We ran MACE-MPA-0 (machine-learned potential) on Mg3SnSSe3 (Cm) and found that its lowest optical-branch frequency at the BZ center (negative for an imaginary mode) is 74.50 cm⁻¹.

When intermetallic Cr3Cu (Cmmm) is calculated with SevenNet-0 (machine-learned potential), the lowest optical-branch frequency at the BZ center (negative for an imaginary mode) is 62.03 cm⁻¹.

We ran HSE03 on YTiPt6 (P4/mmm) and found that its lowest optical-branch frequency at the BZ center (negative for an imaginary mode) is 83.71 cm⁻¹.

We ran PBEsol on SrMg4Ge3 (strontium magnesium germanide) (P4/mmm) and found that its lowest optical-branch frequency at the BZ center (negative for an imaginary mode) is 60.97 cm⁻¹.

We ran MACE-MPA-0 (machine-learned potential) on Zr4TiCrN6 (zirconium titanium chromium nitride) (C2/m) and found that its lowest optical-branch frequency at the BZ center (negative for an imaginary mode) is 77.10 cm⁻¹.

We ran PET-OMAD-S+D3(BJ) (machine-learned potential) on C16H6N4O4 (P2_1) (6 GPa) and found that its lowest optical-branch frequency at the BZ center (negative for an imaginary mode) is 34.27 cm⁻¹.

We ran MACE-MPA-0 (machine-learned potential) on Hf2Si3C5 (I-4m2) and found that its lowest optical-branch frequency at the BZ center (negative for an imaginary mode) is 56.18 cm⁻¹.

We ran MACE-MPA-0 (machine-learned potential) on HfFe4Zn2Ge (hafnium iron zinc germanide) (P4/mmm) and found that its lowest optical-branch frequency at the BZ center (negative for an imaginary mode) is 53.01 cm⁻¹.

When CdSbTe2Cl (C2/m) is calculated with PBEsol, the lowest optical-branch frequency at the BZ center (negative for an imaginary mode) is 20.33 cm⁻¹.

When intermetallic UNi4Al (F-43m) (+3% biaxial (001) strain at constant perpendicular cell length) is calculated with MACE-MPA-0 (machine-learned potential), the lowest optical-branch frequency at the BZ center (negative for an imaginary mode) is 42.24 cm⁻¹.

When GaSeO (P1) is calculated with MACE-MPA-0 (machine-learned potential) (remark: doubtful), the lowest optical-branch frequency at the BZ center (negative for an imaginary mode) is 50.09 cm⁻¹.

When ordered InP0.5As0.25Sb0.25 (P3m1) is calculated with PBEsol, the lowest optical-branch frequency at the BZ center (negative for an imaginary mode) is 27.33 cm⁻¹.